Computed values

Formula; Case; Method; Remark; Result
Ni_ad on free-standing puckered single-layer GeSe; -; HSE06 hybrid DFT; "the same atoms are lower as another defect; such sites, shapes and spins missed their lab check"; "nearest-neighbor distance of the Ni atom (to Se) in the -1 charge state 2.32 Å; Bader charge of Ni for the defect in charge state -1 0.07 e; spin magnetic moment per supercell, charge state -2 0.0 μ_B; nearest-neighbor distance of the Ni atom (to Se) in the -2 charge state 2.26 Å; Bader charge of Ni for the defect in charge state -2 -0.31 e"
α-arsenic triselenide; point defect Ni_As, 4e position, CN = 3 (Se), average neighbour distance 2.42 Å; HSE06 hybrid DFT; -; "closest nickel–selenium distance, charge state +1 2.34 Å; magnitude of the Ni displacement from its lattice site for defect charge +1 0.38 Å; closest nickel–selenium distance, charge state 0 2.38 Å; magnitude of the Ni displacement from its lattice site for defect charge 0 0.44 Å; closest nickel–selenium distance, charge state -1 2.40 Å; magnitude of the Ni displacement from its lattice site for defect charge -1 0.36 Å"